{"formula": "CsGd(SeO4)2", "sg": "P-3, No. 147", "xc": "r2SCAN shifted to the HSE06 gap", "ordinary refractive index at 589 nm": 1.63, "n (E ∥ c, λ = 589 nm)": 1.65}